Within r²SCAN, a-Ta₀.₆₇N₀.₃₃ (remark: a learned potential made the glass) is found to have a density of 14.62 g/cm³, a mean coordination of 10.3, a mean bond length of 2.729 Å and a formation energy of -0.609 eV/atom.